Calculated properties

HSE06 predicts that NaLiPbF$_{6}$ (sodium lithium lead fluoride) (space group P$\bar{3}$1c) has a theoretical E$_{g}$^dir of 5.63 eV, a theoretical SOC-corrected band gap of 5.60 eV and a theoretical E$_{g}$^dir (with SOC) of 5.63 eV.